Computed values

wurtzite aluminium nitride; PBE0; computed minimum direct band gap 6.284 eV [lab value: band gap = 6.2 eV (2H, 300 K)]
tetragonal strontium lead zirconium oxide SrPbZr$_2$O$_6$ [I$\bar{4}$2m]; GLLB-SC; computed minimum direct band gap 5.843 eV
tetragonal rubidium lanthanum tin oxide RbLaSn$_2$O$_6$ [P4/mmm], +1.5% (100) biaxial strain, out-of-plane dimension fixed; HSE06@PBE; computed minimum direct band gap 3.101 eV
orthorhombic ordered Mg$_{0.4}$Cd$_{0.6}$S$_{0.8}$Se$_{0.2}$ [Imm2]; HSE06@PBE; computed minimum direct band gap 1.764 eV
BiSbSnTe$_4$, nanosheet; PBE; computed minimum direct band gap 0.887 eV
CaZnAsF [P-6m2], at 6 GPa; HSEsol; computed minimum direct band gap 2.776 eV
In2Ga2AsP3 [R3m]; PBE (remark: doubtful: the gap is so narrow that the bands may be crossed or inverted); computed minimum direct band gap 0.039 eV
ScAlN2 [P3m1], at 9 GPa; WC; computed minimum direct band gap 3.237 eV